Calculated properties

a shorted capacitor of wurtzite Al0.67Sc0.33N (0001) between Al(111) electrodes, 8 cation planes thick, ordered alloy with zigzag chains of the rarer cation, fcc Al strained to fit the film, abrupt single-domain model, with 1/3 N added for each outermost cation at its top interface, polarized toward the top interface by RPBE on r²SCAN+rVV10 geometries (remark: not checked against measurements; an electrode reconstructed) => out-of-plane electric field in the film (negative if it opposes the polarization) 0.0 MV/cm
short-circuited Pt(001)/PbTiO<sub>3</sub>(001)/Pt(001) capacitor with a tetragonal P4mm film, 17 cation planes thick, ending in PbO, fcc Pt strained to fit the film, abrupt single-domain model, with La in place of all the outermost cations at its top interface, polarized away from the top interface by RPBE on r²SCAN+rVV10 geometries (remark: not checked against measurements; a band edge is near the Fermi level in r2SCAN+rVV10, so carriers may spill into the film) => out-of-plane electric field in the film (negative if it opposes the polarization) -2.4 MV/cm
short-circuited Rh(001)/BaTiO<sub>3</sub>(001)/Rh(001) capacitor with a tetragonal P4mm film, film: 16 cation layers, terminations: TiO<sub>2</sub> (bottom) and BaO (top), electrodes: fcc Rh strained to the film, model: abrupt single-domain, polarization: up, spontaneously reversed from down by r²SCAN+rVV10 (remark: not checked against measurements) => out-of-plane electric field in the film (negative if it opposes the polarization) 1.0 MV/cm
a shorted capacitor of tetragonal (P4mm) PbTiO3 (001) between Ru-ended RuAl(001) electrodes, 17 cation planes thick, ending in PbO, CsCl-type RuAl strained to fit the film, abrupt single-domain model by PBEsol on r²SCAN+rVV10 geometries (remark: not checked against measurements; the electrode is strained by up to 8.0%) => out-of-plane electric field in the film (negative if it opposes the polarization) 0.4 MV/cm
short-circuited metal-insulator-metal stack (metal: Al(110), insulator: wurtzite AlN(0001)), 8-cation-layer film, fcc Al electrodes strained to the film's lattice, monodomain, sharp interfaces by RPBE on r²SCAN+rVV10 geometries (remark: not checked against measurements) => out-of-plane electric field in the film (negative if it opposes the polarization) 0.3 MV/cm
short-circuited Pt(001)/BaTiO<sub>3</sub>(001)/Pt(001) capacitor with a tetragonal P4mm film, film: 16 cation layers, terminations: TiO<sub>2</sub> (bottom) and BaO (top), electrodes: fcc Pt strained to the film, model: abrupt single-domain, polarization: up, spontaneously reversed from down by TASK on r²SCAN+rVV10 geometries (remark: not checked against measurements) => out-of-plane electric field in the film (negative if it opposes the polarization) 2.3 MV/cm
(001)-oriented polar orthorhombic ZrO<sub>2</sub> (space group Pca2_1) between short-circuited tantalum-terminated TaC(111) electrodes, 8-cation-layer film, NaCl-type TaC coherently strained to it, single domain, atomically abrupt interfaces, cubic fluorite as the polarization reference by RPBE on r²SCAN+rVV10 geometries (remark: not checked against measurements) => out-of-plane electric field in the film (negative if it opposes the polarization) 3.2 MV/cm
short-circuited Au(001)/BaTiO<sub>3</sub>(001)/Au(001) capacitor with a tetragonal P4mm film, 17 cation planes thick, ending in TiO2, fcc Au strained to fit the film, abrupt single-domain model by PBEsol on r²SCAN+rVV10 geometries (remark: not checked against measurements; sensitive to the k-mesh; carriers spilled into the film in r2SCAN+rVV10, so barriers and fields reflect a pinned band edge, not the interface) => out-of-plane electric field in the film (negative if it opposes the polarization) -0.5 MV/cm
W/o-Hf<sub>0.5</sub>Zr<sub>0.5</sub>O<sub>2</sub>/W stack in short circuit ((001)-oriented Pca2_1 film, (110)-oriented metal), t = 8 cation layers, ordered alloy, bcc W strained to film, monodomain, abrupt interfaces, P = 0 for cubic fluorite, +1/6 O per outermost cation at top interface, P down (away from top) by PBEsol on r²SCAN+rVV10 geometries (remark: not checked against measurements) => out-of-plane electric field in the film (negative if it opposes the polarization) 1.5 MV/cm
wurtzite Al<sub>0.67</sub>Sc<sub>0.33</sub>N(0001) sandwiched between short-circuited Zr(0001) electrodes, hcp zirconium contacts strained to fit a film 8 cation layers thick, ordered alloy with the less common cation in zigzag chains, single polarization domain by PBEsol in Quantum ESPRESSO on r²SCAN+rVV10 geometries (remark: not checked against measurements; an interface reacted; a band edge may be pinned at the Fermi level) => out-of-plane electric field in the film (negative if it opposes the polarization) 0.3 MV/cm
(001)-oriented polar orthorhombic Hf<sub>0.5</sub>Zr<sub>0.5</sub>O<sub>2</sub> (space group Pca2_1) between short-circuited oxygen-terminated RuO<sub>2</sub>(100) electrodes, 8 cation planes thick, ordered alloy, rutile RuO2 strained to fit the film, abrupt single-domain model, polarization counted from cubic fluorite by r²SCAN+rVV10 (remark: not checked against measurements; sensitive to spin; the film became distorted at an interface) => out-of-plane electric field in the film (negative if it opposes the polarization) -9.1 MV/cm
short-circuited SrMoO<sub>3</sub>(001)/wurtzite AlN(0001)/SrMoO<sub>3</sub>(001) capacitor with SrO-terminated electrodes, 8 cation planes thick, cubic perovskite SrMoO3 strained to fit the film, single domain by r²SCAN+rVV10 (remark: not checked against measurements; an electrode reconstructed; an interface reacted; sensitive to spin) => out-of-plane electric field in the film (negative if it opposes the polarization) -20.7 MV/cm
Mo/o-Hf<sub>0.5</sub>Zr<sub>0.5</sub>O<sub>2</sub>/Mo stack in short circuit ((001)-oriented Pca2_1 film, (110)-oriented metal), 8 cation planes thick, ordered alloy, bcc Mo strained to fit the film, abrupt single-domain model, polarization counted from cubic fluorite, with 1/2 O added and 1/2 H added for each outermost cation at its top interface, polarized toward the top interface by RPBE on r²SCAN+rVV10 geometries (remark: not checked against measurements) => out-of-plane electric field in the film (negative if it opposes the polarization) -0.5 MV/cm
shorted capacitor of monoclinic (P21/c) Hf0.5Zr0.5O2 (001) between Si-ended CoSi2(001) electrodes, 8 cation planes thick, ordered alloy, clamped to the polar phase's lattice, twofold axis a along the polar phase's long axis, fluorite-type CoSi2 strained to fit the film, abrupt single-domain model by TASK on r²SCAN+rVV10 geometries (remark: not checked against measurements; the electrode is strained by up to 5.1%) => out-of-plane electric field in the film (magnitude) 0.0 MV/cm
a shorted capacitor of polar (Pca21) Hf0.5Zr0.5O2 (001) between LaO-ended LaNiO3(001) electrodes, 8 cation planes thick, ordered alloy, cubic perovskite LaNiO3 strained to fit the film, abrupt single-domain model, polarization counted from cubic fluorite by PBEsol on r²SCAN+rVV10 geometries (remark: not checked against measurements; the electrode is strained by up to 6.2%; an electrode reconstructed) => out-of-plane electric field in the film (negative if it opposes the polarization) -1.7 MV/cm
(001)-oriented polar orthorhombic Hf<sub>0.5</sub>Zr<sub>0.5</sub>O<sub>2</sub> (space group Pca2_1) between short-circuited titanium-terminated TiN(111) electrodes, NaCl-type TiN strained onto a cation-ordered film of 8 cation planes, sharp-interface monodomain model, polarization relative to the cubic CaF₂-type structure by LDA on r²SCAN+rVV10 geometries (remark: not checked against measurements; the film became distorted at an interface) => out-of-plane electric field in the film (negative if it opposes the polarization) -1.5 MV/cm
Ru/o-Hf<sub>0.5</sub>Zr<sub>0.5</sub>O<sub>2</sub>/Ru stack in short circuit ((111)-oriented Pca2_1 film, (0001)-oriented metal), 6 cation planes thick, ordered alloy, hcp Ru strained to fit the film, abrupt single-domain model, polarization counted from cubic fluorite, with 1/2 O added and 1/2 H added for each outermost cation at its top interface, polarized away from the top interface by r²SCAN+rVV10 (remark: not checked against measurements) => out-of-plane electric field in the film (negative if it opposes the polarization) -1.7 MV/cm
short-circuited SrVO<sub>3</sub>(001)/wurtzite AlN(0001)/SrVO<sub>3</sub>(001) capacitor with VO<sub>2</sub>-terminated electrodes, t = 8 cation planes, SrVO<sub>3</sub> (Pm-3m perovskite) strained to film, abrupt, single-domain by LDA on r²SCAN+rVV10 geometries (remark: not checked against measurements; an electrode reconstructed; sensitive to spin) => out-of-plane electric field in the film (negative if it opposes the polarization) -8.8 MV/cm
a shorted capacitor of wurtzite Zn0.67Mg0.33O (0001) between Ti-ended TiN(111) electrodes, 8 cation planes thick, ordered alloy with zigzag chains of the rarer cation, rock-salt TiN strained to fit the film, single domain by RPBE on r²SCAN+rVV10 geometries (remark: not checked against measurements; the electrode is strained by up to 6.1%; an interface reacted; carriers spilled into the film in r2SCAN+rVV10, so barriers and fields reflect a pinned band edge, not the interface) => out-of-plane electric field in the film (negative if it opposes the polarization) 7.8 MV/cm
Pca2_1 ZrO<sub>2</sub>(111) ferroelectric capacitor with Ni(111) electrodes under short-circuit boundary conditions, thickness 6 cation planes, fcc-Ni strained in plane to the ferroelectric, atomically sharp interfaces, monodomain, polarization with respect to the cubic fluorite phase by LDA on r²SCAN+rVV10 geometries (remark: not checked against measurements) => out-of-plane electric field in the film (negative if it opposes the polarization) 0.2 MV/cm
metal–ferroelectric–metal stack (P4mm PbTiO<sub>3</sub> (001) film, IrAl (001) electrodes with Ir termination, short-circuited), thickness 17 cation planes, terminated by TiO<sub>2</sub>, IrAl in the CsCl structure strained to match the ferroelectric, abrupt junctions, single-domain state by PBEsol on r²SCAN+rVV10 geometries (remark: not checked against measurements; the electrode is strained by up to 8.3%; carriers spilled into the film in r2SCAN+rVV10, so barriers and fields reflect a pinned band edge, not the interface) => out-of-plane electric field in the film (negative if it opposes the polarization) -2.4 MV/cm
PbTiO<sub>3</sub>(001) thin-film capacitor (polar tetragonal P4mm phase) with TiN(001) electrodes at zero bias (short circuit), 16 cation planes thick, ending in TiO2 below and PbO above, rock-salt TiN strained to fit the film, abrupt single-domain model, polarized away from the top interface by r²SCAN+rVV10 (remark: not checked against measurements; the electrode is strained by up to 8.1%; sensitive to the k-mesh; carriers spilled into the film in r2SCAN+rVV10, so barriers and fields reflect a pinned band edge, not the interface) => out-of-plane electric field in the film (negative if it opposes the polarization) -0.6 MV/cm
wurtzite Al<sub>0.75</sub>Sc<sub>0.25</sub>N(0001) sandwiched between short-circuited Hf(0001) electrodes, hcp hafnium contacts strained to fit a film 8 cation layers thick, ordered alloy with the less common cation in zigzag chains, single polarization domain by LDA on r²SCAN+rVV10 geometries (remark: not checked against measurements; an interface reacted) => out-of-plane electric field in the film (negative if it opposes the polarization) 3.9 MV/cm
ferroelectric orthorhombic (Pca2_1) Hf<sub>0.5</sub>Zr<sub>0.5</sub>O<sub>2</sub>(001) sandwiched between IrAl(110) electrodes under short-circuit conditions, 8 cation layers thick, ordered alloy, CsCl-type IrAl strained to match the film, abrupt interfaces, single domain, polarization relative to cubic fluorite by RPBE on r²SCAN+rVV10 geometries (remark: not checked against measurements) => out-of-plane electric field in the film (negative if it opposes the polarization) 0.1 MV/cm
a shorted capacitor of wurtzite ZnO (0001) between Nb-ended NbN(111) electrodes, 8 cation planes thick, rock-salt NbN strained to fit the film, single domain by RPBE on r²SCAN+rVV10 geometries (remark: not checked against measurements; an interface reacted; carriers spilled into the film in r2SCAN+rVV10, so barriers and fields reflect a pinned band edge, not the interface) => out-of-plane electric field in the film (negative if it opposes the polarization) 4.6 MV/cm
short-circuited metal-insulator-metal stack (metal: Pt(111), insulator: wurtzite Al<sub>0.67</sub>Sc<sub>0.33</sub>N(0001)), 8 cation planes thick, ordered alloy with zigzag chains of the rarer cation, fcc Pt strained to fit the film, abrupt single-domain model, with 1/3 H added for each outermost cation at its top interface, polarized toward the top interface by RPBE on r²SCAN+rVV10 geometries (remark: not checked against measurements) => out-of-plane electric field in the film (negative if it opposes the polarization) 1.4 MV/cm
shorted PbTiO<sub>3</sub> FeCAP (P4mm phase, (001) orientation) with SrO-terminated SrRuO<sub>3</sub>(001) on both sides, single-domain TiO<sub>2</sub>-terminated slab at -3% biaxial misfit strain, 17 cation layers thick, cubic perovskite SrRuO<sub>3</sub> constrained to the slab's in-plane lattice, abrupt contacts by RPBE on r²SCAN+rVV10 geometries (remark: not checked against measurements; sensitive to spin; carriers spilled into the film in r2SCAN+rVV10, so barriers and fields reflect a pinned band edge, not the interface) => out-of-plane electric field in the film (negative if it opposes the polarization) -7.0 MV/cm
short-circuited Pt(001)/KNbO<sub>3</sub>(001)/Pt(001) capacitor with a tetragonal P4mm film, 17 cation planes thick, ending in NbO2, fcc Pt strained to fit the film, abrupt single-domain model by LDA on r²SCAN+rVV10 geometries (remark: not checked against measurements; sensitive to the k-mesh; carriers spilled into the film in r2SCAN+rVV10, so barriers and fields reflect a pinned band edge, not the interface) => out-of-plane electric field in the film (negative if it opposes the polarization) -1.4 MV/cm
(001)-oriented polar orthorhombic HfO<sub>2</sub> (space group Pca2_1) between short-circuited niobium-terminated NbN(111) electrodes, 8-cation-layer film, NaCl-type NbN coherently strained to it, single domain, atomically abrupt interfaces, cubic fluorite as the polarization reference by RPBE on r²SCAN+rVV10 geometries (remark: not checked against measurements) => out-of-plane electric field in the film (negative if it opposes the polarization) 3.5 MV/cm
a shorted capacitor of wurtzite AlN (0001) between B-ended TiB2(0001) electrodes, 8 cation planes thick, AlB2-type TiB2 strained to fit the film, abrupt single-domain model by RPBE on r²SCAN+rVV10 geometries (remark: not checked against measurements) => out-of-plane electric field in the film (negative if it opposes the polarization) 6.8 MV/cm
Pca2_1 HfO<sub>2</sub>(111) ferroelectric capacitor with Pt(111) electrodes under short-circuit boundary conditions, thickness 6 cation planes, fcc-Pt strained in plane to the ferroelectric, atomically sharp interfaces, monodomain, polarization with respect to the cubic fluorite phase by RPBE on r²SCAN+rVV10 geometries (remark: not checked against measurements; an electrode reconstructed) => out-of-plane electric field in the film (negative if it opposes the polarization) 0.7 MV/cm
shorted BaTiO<sub>3</sub> FeCAP (P4mm phase, (001) orientation) with RuO<sub>2</sub>-terminated SrRuO<sub>3</sub>(001) on both sides, film: 13 cation layers, termination: BaO, electrodes: SrRuO<sub>3</sub> (cubic perovskite) strained to the film, model: abrupt single-domain by r²SCAN+rVV10 (remark: not checked against measurements; sensitive to spin) => out-of-plane electric field in the film (negative if it opposes the polarization) -2.3 MV/cm